rhombohedral C2Er2Lu (R-3m) | r²SCAN | crystal density 8.89 g/cm3 | energy relative to competing phases 2 meV/atom | electronic density of states at the Fermi level N(EF) 0.26 per eV per atom
orthorhombic F5Sb2 (Pnnm) | r2SCAN+rVV10 | crystal density 5.09 g/cm3 | energy relative to competing phases 64 meV/atom | E_coh 3.76 eV per atom
monoclinic BaCaS2 (C2/m) | r²SCAN | crystal density 3.52 g/cm3 | energy relative to competing phases 79 meV/atom | E_coh 4.87 eV per atom
hexagonal Al4C3Mo (P63/mmc) | r²SCAN | crystal density 4.02 g/cm3 | energy relative to competing phases 184 meV/atom | E_coh 5.41 eV per atom | electronic density of states at the Fermi level N(EF) 0.19 per eV per atom
Cu3AlAs2 (Cm), no spin | r2SCAN+rVV10 | crystal density 6.11 g/cm3 | E_coh 3.86 eV per atom | electronic density of states at the Fermi level N(EF) 0.279 per eV per atom
trigonal O9Sr3TcTi2 (P-3m1) | r2SCAN+U | crystal density 5.48 g/cm3 | energy relative to competing phases 5 meV/atom
triclinic F15Ni3Sc (P-1), spin-unpolarized | r²SCAN | crystal density 3.48 g/cm3 | E_coh 3.66 eV per atom | electronic density of states at the Fermi level N(EF) 0.747 per eV per atom
rhombohedral Fe3RhSi4 (R3) | r²SCAN | crystal density 6.91 g/cm3 | energy relative to competing phases 30 meV/atom | E_coh 5.15 eV per atom | electronic density of states at the Fermi level N(EF) 0.46 per eV per atom